Calculated properties

The (112̄2) surface plane of trigonal Mg₄Sb₂O₉ (No. 165) was studied in r2SCAN+rVV10 (remark: may be polar), where its surface energy equals 2.20 J/m².

Within r²SCAN, a V_N× center in tetragonal PtCa₂N₂ (No. 139) is found to have a change of the net moment by a vacancy of 2.96 μB.

Within r²SCAN, the (100) surface plane of monoclinic SnHgCu₂Te₃Se (No. 8) is found to have a surface energy of 0.33 J/m².

Within r2SCAN+U, monoclinic TcCoAs₂O₆ (No. 15) is found to have a bulk modulus of 56 GPa.

SmMoO4Cl (C2/m) was studied in r2SCAN+rVV10 (remark: 4f moments left out), where its net moment equals 0.00 μB per atom.

The (111) surface plane of orthorhombic PdBaAs₂ (No. 63) was studied in r²SCAN, where its surface energy equals 0.68 J/m².

Within r²SCAN, orthorhombic RuHfSi (No. 46) is found to have an adsorption energy of F by r2SCAN of -2.095 eV.

Within r2SCAN, against HSE06's band edges, a Na_Mg center in tetragonal ordered Mg₀.₅Cd₀.₅S (No. 115) is found to have a defect's acceptor level, above the valence-band top of 0.85 eV and a defect's deepest level, from the nearer band edge of 0.85 eV.

Within r2SCAN, averaged at 300 K, over all directions, cubic ordered Mg₀.₇₅Zn₀.₂₅S (No. 215) is found to have a mean hole mass of 1.37 mₑ.

Within r2SCAN+rVV10, orthorhombic Sn₂La₅Ge (No. 55) is found to have a shear modulus of 25 GPa and a Young's modulus of 65 GPa.

orthorhombic Al₂Pt₃Y (No. 74) was studied in r²SCAN, where its shear modulus equals 66 GPa and its Young's modulus equals 174 GPa.

Y5SiTe4 (C2/m) was studied in r2SCAN+rVV10, where its energy of formation equals -1.52 eV per atom.

Within HSE06, tetragonal GaHg₂AgTe₄ (No. 121) is found to have a calculated least direct gap of 0.55 eV, a calculated band gap with spin-orbit coupling of 0.27 eV, a density of 6.84 g/cm³ and an energy above competing phases of 3 meV/atom.

orthorhombic Zn₂RhCa (No. 63) was studied in r²SCAN, where its energy of formation equals -0.44 eV per atom.

The (001) surface plane of orthorhombic Ni₃Zr₂P₃ (No. 62) (slab: large) was studied in RPBE, where its adsorption energy of O by RPBE equals -1.25 eV.

Within the study of doping limits (r2SCAN, against HSE06's band edges), monoclinic Al₂Zn₃S₆ (No. 5) is found to have a p-type doping limit above the valence-band top of 0.96 eV and a n-type doping limit below the conduction-band bottom of 0.859 eV.

The (001) surface of BaZr(AsO4)2 (C2/m) was studied in r²SCAN, where its surface energy equals 0.66 J/m².

K2NiF4-type CoSr₂O₄ was studied in r²SCAN (remark: the magnetic order is undecided), where its largest atomic moment equals 1.69 μB, its magnetisation equals 0.26 T, its size of the spin polarisation at Fermi level equals 66 % and its lead of parallel spins over the best other order equals 0.0 meV per magnetic atom.

Within r²SCAN, hexagonal Hf₃InN₂ (No. 194) is found to have a surface energy of the lowest termination of the easiest face at the N-rich limit of 1.51 J/m² and a work function of the lowest termination of the easiest face at the N-rich limit of 4.23 eV.

cubic SnZn₃Cd₁₂Se₁₆ (No. 217) (substrate: InAs(001)) was studied in r2SCAN+rVV10, where its strain at the best simple match to InAs(001) equals 22.7 % and its smallest cell that fits InAs(001) within 2% equals 148 Å².

Within the study of doping limits (r2SCAN, against HSE06's band edges), CaTi2SnO6 (Pmc21) is found to have a p-type doping limit above the valence-band top of 0.63 eV and a n-type doping limit below the conduction-band bottom of 1.08 eV.

tetragonal Co₄TiGe₃ (No. 123) was studied in r²SCAN, where its energy of formation equals -0.19 eV per atom.

orthorhombic GaMnGe (No. 71) was studied in r²SCAN, where its volume equals 16.4 Å³ per atom.

The (110) surface plane of tetragonal Ga₂MgSiN₄ (No. 121) was studied in r²SCAN, where its surface energy equals 2.15 J/m².

Within r2SCAN+rVV10, hexagonal Sn₃Ni (No. 176) is found to have an energy of formation of 0.02 eV per atom.

Within r2SCAN+rVV10, tetragonal BeMgSe₂ (No. 122) is found to have a net moment of 0.00 μB per atom.

The (011̄8) surface plane of rhombohedral AuNb₄ (No. 166) was studied in r²SCAN, where its work function equals 4.25 eV.

The (0001) surface plane of rhombohedral Ga₃Au₃Li (No. 160) was studied in r²SCAN, where its surface energy equals 0.61 J/m².

Within r2SCAN+rVV10, monoclinic SbSi₂Te₄ (No. 12) is found to have an energy of formation of 0.10 eV per atom.

Within r²SCAN, monoclinic ZnPt₃Tb₄ (No. 6) is found to have a shear modulus of 31 GPa and a Young's modulus of 83 GPa.

monoclinic TaLaCa₂O₆ (No. 7) was studied in r²SCAN, where its calculated least direct gap equals 4.72 eV.

orthorhombic GeTe (No. 62) was studied in r2SCAN+D4, where its exfoliation energy equals 21.5 meV/Å² and its exfoliation energy without the dispersion term equals 9.72 meV/Å².